Computed values

## In6As2Se5S in Pmm2
r²SCAN+rVV10 results
mass density: 5.20 g/cm3
energy relative to competing phases: 28 meV per atom
atomization energy per atom: 3.32 eV atom⁻¹

## TiNbV2O9Cl in P4/n
r²SCAN+U+rVV10 results
mass density: 3.58 g/cm3
energy relative to competing phases: 6 meV per atom

## TlIO3 in R3m
r²SCAN results
mass density: 6.79 g/cm3
energy relative to competing phases: -8 meV per atom
atomization energy per atom: 2.93 eV atom⁻¹
experiment: density = 6.8 g/cm³ (trigonal)

## Ba23YBiTh7S56 in Cm
r²SCAN+rVV10 results
mass density: 4.63 g/cm3
energy relative to competing phases: 18 meV per atom
atomization energy per atom: 5.08 eV atom⁻¹

## Na3CdOF3 in P4/mmm
r²SCAN+rVV10 results
mass density: 4.32 g/cm3
energy relative to competing phases: 44 meV per atom
atomization energy per atom: 3.80 eV atom⁻¹

## Sr2ScTaO6 in P21/c
r²SCAN results
mass density: 6.30 g/cm3
energy relative to competing phases: -76 meV per atom
atomization energy per atom: 6.76 eV atom⁻¹

## B82 Ni2In
r²SCAN results
mass density: 9.45 g/cm3
energy relative to competing phases: 143 meV per atom
atomization energy per atom: 3.89 eV atom⁻¹
DOS at EF: 0.49 per eV per atom

## Mg6ThO8 in P4/nmm
r²SCAN+U results
mass density: 5.31 g/cm3

## LiBa24N8F23 in Cm
r²SCANh results
mass density: 4.98 g/cm3

## BaCuGe in P213
vdW-DF-cx results
mass density: 6.18 g/cm3
DOS at EF: 0.43 per eV per atom

## LiY6Mg22 in R3m
r²SCAN results
mass density: 2.49 g/cm3
energy relative to competing phases: 19 meV per atom
atomization energy per atom: 2.27 eV atom⁻¹
DOS at EF: 0.60 per eV per atom

## CuMgBeAlS4 in P21/c
r²SCAN results
mass density: 2.77 g/cm3
energy relative to competing phases: 83 meV per atom
atomization energy per atom: 4.23 eV atom⁻¹

## CaPd2As2 in I4/mmm
r²SCAN results
mass density: 7.07 g/cm3
energy relative to competing phases: 15 meV per atom
atomization energy per atom: 4.00 eV atom⁻¹
DOS at EF: 0.35 per eV per atom

## Ag48HgS23 in Amm2
r²SCANh results
mass density: 6.78 g/cm3
energy relative to competing phases: 22 meV per atom

## GaTaTe2 in P-6m2
r²SCAN results
mass density: 7.42 g/cm3
energy relative to competing phases: 327 meV per atom
atomization energy per atom: 3.95 eV atom⁻¹
DOS at EF: 0.49 per eV per atom

## Ca2Cu6Pt7AuO24 in P-1
r²SCAN+U results
mass density: 9.45 g/cm3
energy relative to competing phases: 58 meV per atom

## AgInS2 in R-3m
r²SCAN results
mass density: 5.97 g/cm3
energy relative to competing phases: 44 meV per atom
atomization energy per atom: 3.33 eV atom⁻¹
experiment: AgInS2 (chalcopyrite, I-42d): density = 5 g/cm³ (low-temperature form)

## Li2Mn2O7 in C2/c
r²SCAN+rVV10 results
mass density: 2.87 g/cm3
energy relative to competing phases: 227 meV per atom
atomization energy per atom: 4.35 eV atom⁻¹

## TaNCl2 in C2/m
r²SCAN+rVV10 results
mass density: 4.71 g/cm3
energy relative to competing phases: 56 meV per atom
atomization energy per atom: 5.40 eV atom⁻¹

## KEuSi in Cmcm
r²SCAN+rVV10 results
mass density: 3.19 g/cm3
energy relative to competing phases: 145 meV per atom
atomization energy per atom: 3.04 eV atom⁻¹
DOS at EF: 0.72 per eV per atom

## BaLa2PdPt2 in Pnma
r²SCAN+rVV10 results
mass density: 9.64 g/cm3
energy relative to competing phases: 47 meV per atom
atomization energy per atom: 5.53 eV atom⁻¹
DOS at EF: 0.60 per eV per atom

## Mn2InTaO6 in R3
r²SCAN+U results
mass density: 6.99 g/cm3
energy relative to competing phases: 21 meV per atom

## Hf5Ge2Si3O20 in I-4
r²SCAN results
mass density: 7.18 g/cm3
energy relative to competing phases: 14 meV per atom
atomization energy per atom: 6.87 eV atom⁻¹

## Hg3SeS2 in Cc
r²SCAN+rVV10 results
mass density: 7.73 g/cm3
energy relative to competing phases: 38 meV per atom
atomization energy per atom: 2.05 eV atom⁻¹
DOS at EF: 0.01 per eV per atom